Calculated properties

[HSE06 (partly with r²SCAN force constants) + T-matrix and Boltzmann transport] beta-silicon nitride, vanadium atom occupying a Si lattice site, q = +1, defect density 1×10²⁰ cm⁻³, without phonon-carrier scattering, orientational average (remark: the same calculation in r2SCAN missed its lab check on dopants that give free carriers; the defect's scattering is probably a little low; this method makes the pure crystal's conductivity far too high): extra thermal resistivity at T = 300 K = 3.1 m K/kW